According to r²SCAN+rVV10, AgSnGaF$_6$ in P3 has an elastic constant C$_{33}$ of 44.28 GPa, an elastic constant C$_{44}$ of 12.15 GPa, a Poisson's ratio from the Hill-averaged bulk and shear moduli of 0.326, a v$_L$ (polycrystal) of 3.256 km/s, a speed of sound (shear waves, polycrystal) of 1.653 km/s and an elastic Debye temperature θ$_D$ of 234.1 K.

According to r2SCAN meta-GGA, Pt$_3$In in P6$_3$/mmc has a phonon-induced electrical resistivity parallel to the basal plane at room temperature of 54.35 micro-ohm cm, a phonon-limited electrical resistivity ρ$_c$ at room temperature of 24.27 micro-ohm cm, an electron-phonon mass enhancement parameter λ of 0.468 and an electron MFP at room temperature of 3.866 nm.

According to DD-r²SCANH, Li$_3$MoO$_3$F$_3$ in R3 (at 4.5 GPa) has a theoretical smallest valence-to-conduction band gap at the same k-point of 7.636 eV.

At the PET-OMAD-S+D3(BJ) (machine-learned potential) level, In$_3$GaAs$_3$P in Pmm2 shows a maximum zone-centre phonon frequency ω$_{max}$ of the modelled cell of 327.4 cm^-1 and an In$_3$GaP$_4$–In$_3$GaAs$_4$ mixing energy (Pmm2 endmembers as reference) of 3.889 meV atom⁻¹.